Calculated properties

| crystal | system | functional | remark | quadrupole coupling C_Q of ¹⁷O [MHz] |
|---|---|---|---|---|
| a-InGaZnO4 obtained at a quenching rate of 270 K ps⁻¹ | O atom (bonded to 2 In and 2 Zn at 1.98 to 2.25 Å), melt-quench model no. 6, without defects | LAK on r2SCAN geometries | such values missed their lab check; a learned potential made the glass | -2.32 |